Computed values

- GaAl2NP2 (Imm2, no. 44): r2SCAN0 calculated smallest direct gap 2.350 eV
- LaScCN2O2 (P3m1, no. 156): HSE06 calculated smallest direct gap 4.785 eV